{"formula": "surface obtained by adding 2.8 Cl atoms per nm² to bare Cu(110)", "case": "recoil ejection of Cl from the surface, 0.72 nm² slab at 0 K, outermost Cl launched along the outward normal, 2 bonds to substrate Cu", "xc": "r²SCAN molecular dynamics", "remark": "this method missed its lab check on differences between elements' cohesive energies; from the kinematics of one elastic head-on hit from behind, so not a sputtering threshold", "kinematic minimum of the He ion energy for producing the threshold recoil [eV]": 10.7, "kinematic minimum of the Ne ion energy for producing the threshold recoil [eV]": 4.23, "kinematic minimum of the Ar ion energy for producing the threshold recoil [eV]": 3.93, "kinematic minimum of the Kr ion energy for producing the threshold recoil [eV]": 4.68, "kinematic minimum of the Xe ion energy for producing the threshold recoil [eV]": 5.84, "lowest primary electron energy able to impart the threshold recoil [keV]": 59.7}
{"formula": "YAl₃N₄ (yttrium aluminum nitride)", "sg": "Cm", "case": "B interstitial defect (Bᵢ), ordered phase of the alloy", "xc": "hybrid DFT (HSE06)", "remark": "a lower state may be missing; the guest may have taken a host atom's site; the host's gap may be too narrow; this method missed its lab check", "transition level (+3/+1) above E_v [eV]": 2.58, "transition level (+3/+1) below E_c [eV]": 1.16}